Calculated properties

HSE12s run on (001) ScCuSe₂ surface [C2/m, #12], 11.7 Å thick film (remark: doubtful: it includes the strain energy of another functional's geometry) finished: surface energy σ = 0.25 J/m²
r2SCAN run on KZrSe2F [P21/m], (010) surface, 3.8 Å film finished: surface energy σ = 0.40 J/m²
LAK run on IrAsTe [P21/c], (001) surface, 15.5 Å film (remark: doubtful: it includes the strain energy of another functional's geometry) finished: surface energy σ = 0.79 J/m²
r2SCAN+SOC run on (0001) VRu₃ surface [P6₃/mmc, #194], 6.3 Å thick film finished: surface energy σ = 2.51 J/m²
vdW-DF3-opt2 run on (110) Nb₄WMo₅ surface [P4/mmm, #123], 9.0 Å thick film (remark: doubtful: it includes the strain energy of another functional's geometry) finished: surface energy σ = 2.95 J/m²
r2SCAN+SOC run on (010) KGeF₃ surface [P2₁/m, #11], 11.2 Å thick film (remark: doubtful: it includes the strain energy of another functional's geometry) finished: surface energy σ = 0.23 J/m²
PBEsol run on (001) SrPdIn surface [Pnma, #62], 8.5 Å thick film finished: surface energy σ = 0.92 J/m²
r2SCAN run on (001) NbW₆Mo₅ surface [Immm, #71], 6.7 Å thick film finished: surface energy σ = 3.41 J/m²